Within PBEsol in Quantum ESPRESSO on r2SCAN+rVV10 geometries, an m-ZrO2 (111) slab in vacuum (P21/c, 5 cation layers) (ε∥ = -3% (biaxial), no surface passivation) (remark: not checked against measurements) is found to have a surface energy (mean of both faces, relative to the equally strained crystal) of 1.2 J/m².
Within rev-vdW-DF2, the surface reaction C5H5* → cyclo[CCHCHCHCH]* + H* over W(110) (remark: not checked against measurements) is found to have a reaction energy (each species adsorbed separately) of -0.29 eV.
wurtzite AlN with Sr on 25% of the cation sites and Zr on 25% of the cation sites (stress-free, one quasi-random Al24Sr12Zr12N48 cell) was studied in r2SCAN+rVV10, where its mean Born effective charge of Al (perpendicular to c) equals 2.69 e, its mean Born effective charge of Al (along c) equals 2.81 e, its mean Born effective charge of Sr (perpendicular to c) equals 2.33 e, its mean Born effective charge of Sr (along c) equals 2.38 e, its mean Born effective charge of Zr (perpendicular to c) equals 3.83 e and its mean Born effective charge of Zr (along c) equals 3.87 e.
Within LAK ΔSCF on r2SCAN geometries, the mean line of the regular W atoms inside the electrode in a stack of orthorhombic Hf0.5Zr0.5O2 film between (001)-oriented tungsten electrodes (remark: one small model of the interface) is found to have a core-level W 4f7/2 binding energy (from the Fermi level, calibrated to one measured line) of 31.01 eV.
An O atom (bonded to 1 In and 2 Zn; 3.56 Å from the defect) at interstitial H (charge -1; as a hydroxyl; nearest metals Zn at 2.4 Å, Zn at 2.4 Å, Zn at 2.5 Å, In at 2.7 Å and In at 3.0 Å) in amorphous InZnO_x (In/Zn = 1/1) was studied in DFT-r2SCAN (remark: not checked against measurements; a learned potential made the glass; it may ionize in a larger cell; metals trap two of the electrons, and in HSE06 such forms are almost never as stable as charge +1; without the cell's charged background, about 0.2 eV higher per unit of positive charge; with the core hole its sign may differ), where its initial-state O 1s binding-energy shift (relative to its element's mean in the defect-free film) equals -0.48 eV and its initial-state O 1s binding-energy shift (relative to the same atom without the defect) equals -0.33 eV.
Within DD-RSH-CAM + a hydrogenic model with r2SCAN's band mass, a phosphorus-for-indium substitution in InN (remark: an unsure finite-size correction; this method missed its lab check) is found to have a transition level above valence band (+2/+1) of 0.66 eV, a transition level below conduction band (+2/+1) of 0.02 eV, a transition level above valence band (+1/0) of 0.68 eV and a transition level below conduction band (+1/0) of 0.00 eV.
Within LAK ΔSCF on r2SCAN geometries, a Zn atom (neighbours O at 1.94, 1.96, 1.97 and 1.99 Å; nearest metal In at 3.07 Å; 2.01 Å from the defect) at an O vacancy (charge +2; the missing O was bonded to 1 Ga and 2 Zn; nearest metals Zn at 2.0 Å, Ga at 2.1 Å, Zn at 2.3 Å, In at 3.5 Å and Ga at 3.6 Å) in amorphous mixed oxide of indium, gallium and zinc in the atomic proportions 4:2:3 (remark: not checked against measurements; a learned potential made the glass; without the cell's charged background, about 0.2 eV higher per unit of positive charge) is found to have a core-level Zn 2p binding-energy shift (relative to its element's mean in the defect-free film) of 0.11 eV.
Substitutional Ti on the Al site at the maximum of the generalized stacking fault energy (GSFE) curve for 1/6[11-2] slip on the (111) plane in Al (Fm-3m, No. 225) was studied in RPBE on r2SCAN geometries (remark: not checked against measurements), where its segregation energy (on the site nearest the fault plane, negative if bound) equals 0.029 eV.
Si on Ta's site in Ta3N5 (Cmcm) (on the 8f site with 6 N neighbours at a mean 2.09 Å) was studied in DD-RSH-CAM (remark: this method missed its lab check), where its transition level above valence band (+3/-1) equals 1.23 eV and its transition level below conduction band (+3/-1) equals 1.07 eV.
Within DFT-r2SCAN, F interstitial in an amorphous Ga-Zn mixed oxide (Ga:Zn = 1:1 by moles of metal) (fluorine incorporated as fluoride, binding three zinc atoms at 1.95, 1.97 and 2.43 Å, defect charge -1) (remark: a learned potential made the glass) is found to have a highest harmonic wavenumber of the defect's atoms, with the host held of 467 cm-1 and a Bader charge of that F of -0.79 e.
A Zn atom (bonded to 4 O; to 5 O without the defect; 3.46 Å from the defect) at interstitial H (charge -1; as H on metal; nearest metals Ga at 1.6 Å, Zn at 1.7 Å, In at 2.9 Å, Zn at 3.0 Å and Zn at 3.5 Å) in amorphous InGaZnO4 was studied in DFT-r2SCAN (remark: such values missed their lab check; a learned potential made the glass; usually not the lowest form at this charge; includes a lasting rearrangement of the glass), where its quadrupole coupling C_Q of ⁶⁷Zn equals 25.4 MHz and its field-gradient asymmetry η equals 0.67.
Al on V's site paired with one V vacancy in Al3V (I4/mmm) (D022 structure) was studied in RPBE + transition-state theory with r2SCAN vibrations (remark: the same calculation in r2SCAN missed its lab check on diffusion in compounds; uses lower magnetic states in which it wasn't relaxed), where its log10 of the defect's own diffusion coefficient in cm²/s at 300 °C (along c) equals -36.5.
Arsenic at an interstitial site in Si (charge -1, atom: Si with 1 As at 2.26 Å and 3 Si at 2.29 to 2.37 Å, 2.3 Å from the defect) was studied in r2SCAN ΔSCF (remark: such values missed their lab check; one k-point can split like atoms by about 0.3 eV; the frozen core may make Si's shifts 10 to 20% too large), where its core-level Si 2p binding-energy shift (relative to the perfect crystal) equals -0.74 eV, its initial-state part of the Si 2p shift (relative to the perfect crystal) equals -0.54 eV and its final-state (screening) part of the Si 2p shift (relative to the perfect crystal) equals -0.20 eV.
Within HSE06 on r2SCAN+rVV10 geometries, B1-phase GaN with Sc occupying 16.7% of cation sites (cell and ions relaxed to zero stress, single Ga40Sc8N48 SQS cell) (remark: not checked against measurements) is found to have a highest filled level relative to the wurtzite phase's (aligned at the anions) of 0.50 eV and a lowest empty level relative to the wurtzite phase's (aligned at the anions) of -0.60 eV.
GaMe2Cl adsorbed on hydroxylated α-Al2O3(0001), with 15.3 bridging OH per nm² (non-dissociative adsorption, θ = 0.73 nm⁻²) was studied in r2SCAN+rVV10, where its net Bader charge on the adsorbate equals -0.04 e and its vacuum level shift on adsorption equals 1.01 eV.
Within ωB97M-V//ωB97X-D3(BJ), the gas-phase dissociative ionization e⁻ + WF6(NMe3) → WF6 + NMe3⁺ + 2 e⁻ (remark: not checked against measurements) is found to have a thermochemical threshold energy at 0 K of 8.22 eV.
An O atom (bonded to 1 Ga and 3 Zn; 3.64 Å from the defect) at interstitial H (charge +1; as a hydroxyl; nearest metals Zn at 2.5 Å, Zn at 2.5 Å, Zn at 2.5 Å, Zn at 2.9 Å and Ga at 2.9 Å) in amorphous GaZnO_x (Ga/Zn = 1/2) was studied in LAK on r2SCAN geometries (remark: such values missed their lab check; a learned potential made the glass), where its quadrupole coupling C_Q of ¹⁷O equals 1.62 MHz.
Within r2SCAN-D4//ωB97X-D3(BJ), the abstraction reaction TiI4 + SiH3 → TiI3 + SiH3I in the gas phase (remark: the same calculation in ωB97M-V missed its lab check on transition metals' reaction enthalpies) is found to have a reaction enthalpy at 298 K of -44.4 kJ/mol.
Within ωB97X-D3(BJ), gaseous WH2CpI is found to have a dipole moment of 2.96 D.
Within RPBE + Boltzmann transport, hcp Pb (P63/mmc) (remark: the phonons aren't converged; the lattice has imaginary phonons at 295 K in one or more functionals; the mean free path is too short for Boltzmann transport to be reliable) is found to have a phonon-limited resistivity at 295 K (along a) of 25.2 μΩ cm, a phonon-limited resistivity at 295 K (along c) of 22.2 μΩ cm and a phonon-limited resistivity at 295 K (averaged over directions) of 24.1 μΩ cm.
a bilayer of H-WSTe (Te-W-S from the bottom) on WSe2 midway between AbA BaB and AbA CbC stacking (sites lettered from the bottom, anions in capitals, strained to a common lattice) was studied in RPA@PBEsol on r2SCAN+rVV10 geometries (remark: not checked against measurements; sensitive to the layer spacing, which this method didn't relax), where its energy relative to AbA BaB stacking equals 30.63 meV per unit cell.
The reaction AlMe2(OiPr) → AlMe(OiPr)* + Me* (AlMe2(OiPr) = isopropoxodimethylaluminium) at a full inhibitor layer of bis(dimethylamino)dimethylsilane (bound by SiMe2(NMe2)2 → SiC6H17N2* + ½ H2; 1.9 per nm²), less one molecule per cell, on bare Ru(0001) (1.57 nm² cell, gas at 10 Pa) was studied in transition-state theory on optB88-vdW//r2SCAN+rVV10 (remark: not checked against measurements; from a constrained structure, not a true saddle; the product can fall back, so it assumes a further step that takes 1 s; with estimated vibrations), where its log10 of the net rate per site in s⁻¹, ignoring competing reactions (150 °C) equals -1.4, its log10 of the net rate per site in s⁻¹, ignoring competing reactions (250 °C) equals -1.2 and its log10 of the net rate per site in s⁻¹, ignoring competing reactions (350 °C) equals -1.0.
A tungsten-for-niobium substitution in NbSi2 (P6222, No. 180) was studied in PBEsol + defect scattering theory (remark: not checked against measurements), where its residual resistivity in the dilute limit (averaged over directions) equals 9.61 μΩ cm per at.%.
Within ωB97M-V//PBE0-D3(BJ), the gas-phase reaction Hf(NMe2)4 + NH3 → Hf(NH2)(NMe2)3 + HNMe2 (remark: not checked against measurements; the barrier from the reactants' complex may be much higher) is found to have an activation enthalpy at 298 K (one step, from separated reactants) of 8.7 kJ/mol, a Gibbs energy of activation at 298 K and 1 bar (one step, from separated reactants) of 61 kJ/mol, a Gibbs energy of activation at 500 K and 1 bar (one step, from separated reactants) of 95 kJ/mol and a Gibbs energy of activation at 700 K and 1 bar (one step, from separated reactants) of 127 kJ/mol.
A recoiling O atom in HfO2 (monoclinic baddeleyite structure, axes a < b < c, β = 99°, bonded to 4 Hf, 192-atom cell at 0 K, kicked along [1 0.07 0.37], 61° from pointing at a bonded neighbour, on a line that passes 0.9 Å from the O atom 2.8 Å ahead, one trajectory after a recoil of 27.1 eV) was studied in r2SCAN molecular dynamics, where its kinetic energy of the struck atom (at 311.8 fs) equals 0.39 eV and its kinetic energy of the struck atom (at 469.3 fs) equals 0.11 eV.
Within r2SCAN molecular dynamics, one impact of a neutral 50 eV Ar atom on clean Cu(111) surface (incident along the normal, on a line that passes 0.71 Å from Cu at the top and 1.90 Å from Cu at the top, slab at 0 K) (remark: not checked against measurements; one trajectory, not a mean) is found to have a kinetic energy of the reflected Ar of 4.93 eV, a share of its energy that the reflected Ar keeps of 9.9 %, an exit angle of the reflected Ar (from the normal) of 23 degrees and a scattering angle of the reflected Ar (from its incident direction) of 157 degrees.
CO-covered Si/Ti-terminated C54-TiSi2(131) (a < b < c setting) (surface cell area 1.11 nm²) was studied in rev-vdW-DF2 (remark: not checked against measurements; lies above a mixture of thinner and denser layers in rev-vdW-DF2), where its mean adsorption energy per adsorbate (negative if bound) (11.8 per nm²) equals -1.04 eV.
the gas-phase dissociative ionization e⁻ + RhCl(CO) → Rh(CO) + Cl⁺ + 2 e⁻ was studied in ωB97M-V//ωB97X-D3(BJ) (remark: not checked against measurements; a ground state's spin is unsure), where its thermochemical threshold energy at 0 K equals 16.27 eV.
Within rev-vdW-DF2, Hf_Si in TaSi2(10-12) (Si termination, depth 1.9 Å) is found to have a height of Hf above the clean surface's top atoms of -1.96 Å, a displacement of Hf from the lattice site of 0.15 Å, a distance from Hf to the nearest Si of 2.70 Å, a distance from Hf to the nearest Ta of 2.71 Å, a Bader charge of Hf of 0.98 e and a largest displacement of a host atom of 0.26 Å.
Within r2SCAN+rVV10, antiparallel bilayer ZrSe2 with AbC AcB stacking (site letters run upward through the stack, cations lowercase and anions uppercase) is found to have an interlayer spacing between the facing atomic planes of 3.164 Å, an interlayer shear mode of rigid layers of 13.3 cm-1 and an interlayer breathing mode of rigid layers of 30.8 cm-1.
Within PBE0-D3(BJ)/SMD//B3LYP-D4, the aqueous etch step in which acid hydrolysis with H3O⁺ breaks the Si-N bond of SiF2-NH in silicon nitride modeled as the ring cluster SiF2NH(SiH2NH)2 (plus 3 explicit H2O, etchant conc. 1 M, proceeding associatively) (remark: this method missed its lab check; the change with temperature is unreliable; ωB97M-V's Si-N barriers are far below those from measured etch rates) is found to have a log10 of the Eyring rate per bond in s⁻¹ (80 °C, 1 mol/L of etchant) of 1.8 and a log10 of the Eyring rate per bond in s⁻¹ (160 °C, 1 mol/L of etchant) of 2.0.
the gas-phase reaction cyclo[C(CH3)CH2CH2CHCHCH] → cyclo[C(CH3)CH2CHCHCHCH] + H was studied in a collision-limit estimate on r2SCAN-D4//PBE0-D3(BJ) with Lindemann falloff (remark: not checked against measurements), where its log10 of an upper bound on the rate constant in s⁻¹ (300 °C, in 100 Pa of N2) equals -9.3.